When the vacancy-scandium pair (V_Ga–Sc_Ga) in gallium nitride (charge -2, spin 1/2, about C1 symmetry, nucleus: Ga with 4 N at 1.92 to 1.95 Å, 1.93 Å from the atom with the most spin) is calculated with r²SCAN on HSE06 geometries (remark: the isotropic part lacks core polarization; in a test radical the isotropic part was over 25% off the all-electron value), the ⁶⁹Ga isotropic hyperfine coupling is -98.5 MHz and the anisotropic part (A∥ − a_iso)/2 of the ⁶⁹Ga hyperfine interaction is 3.05 MHz.